Simulation summary

formula; space group; functional; net magnetic moment [μB per atom]
Fe5Co3; P4/mmm; r2SCAN; 2.46
La3CeO4Se3; No. 38; r2SCAN; 0.00
Ag2AmBr8; No. 12; r²SCAN+rVV10; 0.00
Sc6CoIr5; No. 65; r2SCAN; 0.04
KCuUTe3; Cmcm; r²SCAN+rVV10; 0.00
Sr5(O2)(PO4)3; No. 176; r2SCAN; 0.00
NaTlUS3; No. 11; r²SCAN+rVV10; 0.33
Li2CaGdF8; No. 82; r2SCAN; 0.50
Li2GeVO5; P4/nmm; r²SCAN+U; 0.00
Hf3TeBr7; No. 8; r²SCAN+rVV10; 0.00
Sc2MnSn2; No. 12; r2SCAN; 0.00
Ce2MnScS6; R3; r2SCAN; 0.60
La6Fe; No. 62; r2SCAN; 0.27
Sr10Bi3Sb3; No. 189; r²SCAN+rVV10; 0.12
SrCa3Pu2N6; No. 12; r2SCAN; 0.50
KTlCu2F6; No. 225; r2SCAN; 0.20